{"formula": "monoclinic InAsSe", "sg": "C2/m", "xc": "vdW-DF-cx", "formation energy [eV/atom]": -0.26}
{"formula": "orthorhombic nickel platinum silicide NiPtSi2", "sg": "Pmc2_1", "xc": "DFT-r2SCAN", "formation energy [eV/atom]": -0.58}
{"formula": "orthorhombic intermetallic CePdIn4", "sg": "Cmcm", "xc": "DFT-r2SCAN", "formation energy [eV/atom]": -0.60}
{"formula": "rhombohedral hafnium nitride Hf5N4", "sg": "R-3m", "xc": "DFT-r2SCAN", "formation energy [eV/atom]": -1.71}
{"formula": "monoclinic platinum bismuth antimonide Pt2Bi3Sb", "sg": "P2_1", "xc": "vdW-DF-cx", "formation energy [eV/atom]": -0.27}
{"formula": "cubic magnesium ruthenium hydride Mg2RuH6", "sg": "Fm-3m", "xc": "r²SCAN+rVV10", "formation energy [eV/atom]": -0.41}
{"formula": "tetragonal CuAl2PSe2", "sg": "I-4m2", "xc": "DFT-HSE06", "formation energy [eV/atom]": -0.78}
{"formula": "rhombohedral Ba2NH", "sg": "R-3m", "xc": "r²SCANh", "formation energy [eV/atom]": -0.66}
{"formula": "monoclinic iridium antimonide IrSb2", "sg": "P2_1/c", "xc": "DFT-r2SCAN", "formation energy [eV/atom]": -0.43}
{"formula": "wolframite-type InNbO4", "xc": "DFT-HSE06", "formation energy [eV/atom]": -2.33}
{"formula": "tetragonal intermetallic Pt2In", "sg": "I4_1/amd", "xc": "DFT-r2SCAN", "formation energy [eV/atom]": -0.46}
{"formula": "RhCu8", "sg": "I4/mmm", "xc": "DFT-r2SCAN", "formation energy [eV/atom]": 0.01}